{"formula": "Fe2InI8", "sg": "Cm", "xc": "r2SCAN+U+rVV10", "electron effective mass along b [m_e]": 2.1, "effective electron mass at 2° to the c direction [m_e]": 9.2, "conduction-band effective mass 2° off the bc-plane normal [m_e]": 19}
{"formula": "Pd3AgB", "sg": "Pm-3m", "xc": "DFT (r2SCAN)", "Pd 4d electron count per atom (filled states)": 9.3, "EF-referenced center of mass of the occupied Pd 4d partial DOS [eV]": -3.12, "Ag 4d electron count per atom (filled states)": 9.9, "EF-referenced center of mass of the occupied Ag 4d partial DOS [eV]": -3.85, "B 2p electron count per atom (filled states)": 2.3, "EF-referenced center of mass of the occupied B 2p partial DOS [eV]": -4.82}
{"formula": "Ba2SrFeO6", "sg": "Fm-3m", "xc": "r2SCAN+U", "saturation magnetic polarisation Js [T]": 0.31, "degree of spin polarisation at the Fermi energy [%]": -100}
{"formula": "ZrNBr", "sg": "Pmmn", "xc": "r2SCAN+rVV10", "in-plane effective electron mass m*e,∥ [m_e]": 0.35, "electron DOS mass mde [m_e]": 1.4, "effective density of states in the conduction band at 300 K [cm^-3]": 4.2e+19, "energy offset of the second conduction band from the first [eV]": 1.31, "mh [m_e]": 0.83, "in-plane hole effective mass [m_e]": 0.57}
{"formula": "C9H21Cl2N3OPt", "sg": "P-1", "xc": "r2SCAN+rVV10", "electron effective mass along b [m_e]": 1.6, "effective mass of electrons normal to the (100) plane [m_e]": 22}
{"formula": "LaPt5", "sg": "P6/mmm", "xc": "DFT (r2SCAN)", "optical absorption per unit volume of a small spherical particle in water between 400 and 700 nm [μm²/μm³]": 13, "optical absorption per unit volume of a small spherical particle in water between 700 and 1350 nm [μm²/μm³]": 3.9}
{"formula": "ZnGa5Al4", "sg": "C2/m", "xc": "DFT (r2SCAN)", "perceptual lightness L*": 93, "a* value": 0.00, "CIELAB b*": -2, "chroma in the CIE L*a*b* colour space": 2}
{"formula": "Cs2N2S", "sg": "C2/c", "xc": "r2SCAN+rVV10", "hole mass mh at 2 degrees from [101] [m_e]": 2.3, "hole mass mh at 2 degrees from [10−1] [m_e]": 2.7, "b-axis hole effective mass [m_e]": 2.9}
{"formula": "Rb4Mg3H10", "sg": "Cmce", "xc": "r2SCAN + spin-orbit coupling", "spin splitting of the valence band [meV]": 0.00, "coefficient α of the SOC-induced valence-band spin splitting [eV Å]": 0.00, "spin splitting ΔCB [meV]": 0.00, "conduction-band spin-splitting constant α [eV Å]": 0.00}
{"formula": "Y2ScZn", "sg": "Imm2", "xc": "DFT (r2SCAN)", "Vzz(Sc) [×10²¹ V/m²]": 3.84, "ηQ(Sc)": 0.04, "Sc quadrupolar coupling magnitude [MHz]": 20.4, "highest nuclear quadrupole resonance frequency of scandium [MHz]": 4.38, "Vzz(Zn) [×10²¹ V/m²]": -0.69, "ηQ(Zn)": 0.25}
{"formula": "LaPdCuSb2", "sg": "P4/nmm", "xc": "DFT (r2SCAN)", "real part of the dielectric function at 633 nm": -1.1, "absorptive part ε2 of the complex permittivity for 633 nm light": 19}
{"formula": "TlPaOS2", "sg": "P4/mmm", "xc": "DFT (r2SCAN)", "energy above the convex hull [meV per atom]": 0.0, "atomization energy per atom [eV/atom]": 5.45, "crystal density [g/cc]": 7.12, "heat of formation with spin-orbit effects included [eV/atom]": -1.988}
{"formula": "SrGeSe3", "sg": "C2/m", "xc": "r2SCAN+rVV10", "hole mass mh at 7 degrees from [101] [m_e]": 0.60, "b-axis hole effective mass [m_e]": 1.0, "mh* (26° from c) [m_e]": 1.1}
{"formula": "Ba2SrZn", "sg": "P4mm", "xc": "DFT (r2SCAN)", "heat of formation [eV/atom]": -0.09}
{"formula": "BaAgZr2F11", "sg": "I4_1/a", "xc": "DFT (r2SCAN)", "calculated band-gap energy [eV]": 4.09}
{"formula": "TiTa3Nb2", "sg": "Cmmm", "xc": "DFT (r2SCAN)", "Ti 3d electron count per atom (filled states)": 2.8, "EF-referenced center of mass of the occupied Ti 3d partial DOS [eV]": -1.25, "Ta 5d electron count per atom (filled states)": 4.0, "EF-referenced center of mass of the occupied Ta 5d partial DOS [eV]": -1.66, "Nb 4d electron count per atom (filled states)": 4.4, "EF-referenced center of mass of the occupied Nb 4d partial DOS [eV]": -1.70}